DFT results

Cd0.875Mg0.125Se/GaAs0.1875Sb0.8125 on Cd0.875Mg0.125Se(110) by HSE06+SOC (remark: this method failed a lab check: barrier for electrons) => conduction band step from the first layer to the second layer 0.272 eV
InP/GaAs0.4375Sb0.5625 on InP(001) by HSE06+SOC => conduction band step from the first layer to the second layer 0.180 eV, valence band step from the second layer to the first layer -0.872 eV, theoretical bandgap of the first layer 1.384 eV, theoretical bandgap of the second layer 0.693 eV
CaZrO₃/KTaO₃, strained to NdScO₃ (001) by a dielectric-dependent hybrid+SOC (remark: this method failed a lab check: barrier for electrons) => conduction band step from the first layer to the second layer -2.088 eV
Hg₀.₂₅Mg₀.₇₅S₀.₆₈₇₅Te₀.₃₁₂₅/InAs₀.₃₇₅P₀.₃₇₅Sb₀.₂₅, strained to InAs (110) by HSE06+SOC (remark: this method failed a lab check: barrier for electrons) => conduction band step from the first layer to the second layer -0.535 eV